First-principles data

Calculations on GaAl3PAs3 (Cm) (-1.5% biaxial strain in the (010) plane, other dimensions held) with r2SCAN0 yield a theoretical band gap of 2.84 eV.
With PBEsol, we obtain for Mo2Co5Pt (Amm2) a net magnetic moment of 0.16 μB/atom.
Calculations on ScYN2 (Pmmn) with WC (remark: doubtful: the gap is so narrow that the bands may be crossed or inverted) yield a theoretical smallest direct gap of 0.019 eV.
Calculations on ordered Rb0.5K1.5S (P-4m2) with GAM yield a shear modulus (Hill average) of 8.94 GPa, a Young's modulus (Hill average) of 22.96 GPa, an elastic constant C11 of 29.37 GPa, an elastic constant C12 of 13.98 GPa and an elastic constant C13 of 10.04 GPa.
With r²SCAN, we obtain for NbRhNi2 (P4/mmm) (remark: without LO-TO splitting) a highest zone-center phonon frequency of 246 cm-1.
With r²SCAN, we obtain for ordered Sn0.5Ge0.5Si4C (Cm) a theoretical band gap of 0.00 eV.
With PBEsol, we obtain for Nb4B2SnP (P-6m2) a phonon-limited resistivity at 300 K of 22.4 μΩ cm.
With TASK, we obtain for Al2Se5 (I4/m) (+1% biaxial strain in the (001) plane) a theoretical band gap of 2.22 eV.
Calculations on HfTi4S10 (C2/m) (+0.8% biaxial strain in the (001) plane) with GW (G₀W₀@r2SCAN) yield a theoretical band gap of 1.01 eV.
Calculations on ordered ZnSn0.5Ge0.5P2 (I-4) with LDA yield a theoretical band gap of 1.12 eV.
With vdW-DF3-opt1, we obtain for Ti2NbNi (Cmmm) a volume of 14.9 Å³/atom.
With PBEsol, we obtain for NbPt (Amm2) (uniaxial strain ∥ [001]: +1%) (remark: without LO-TO splitting) a highest zone-center phonon frequency of 219 cm-1.